Simulation summary

With DD-PBE0 on HSE06 geometries, we obtain for a silicon-on-arsenic substitution adjacent to a silicon-on-arsenic substitution in cubic GaAs (charge -1, spin 1/2, about C2v symmetry, nucleus: As with 4 Ga at 2.45 to 2.49 Å, 4.01 Å from the atom with the most spin, mean of 2 alike) (remark: probably depends on the cell's size) a quadrupole coupling constant e²qQ/h of ⁷⁵As of 13.5 MHz and a Voronoi atomic spin population ρ of 0.043 electrons.